First-principles data

Nb2Mo3 (100) in C2/m, #12, 12.9 Å film; DFT (r2SCAN); surface energy per unit area: 2.82 J m⁻²
Ca2ScO3 in Immm, (001) surface, 4.9 Å film; HSE03 (remark: doubtful: it includes the strain energy of another functional's geometry); surface energy per unit area: 0.75 J m⁻²